Calculated properties

PtSb(101̄0) deposited on BaZrO₃(100) by r2SCAN+rVV10 with HSE06 band edges (remark: this method failed a lab check: a barrier's change between two metals on one substrate) -> barrier height Φ_Bn 1.53 eV, barrier height Φ_Bp 3.15 eV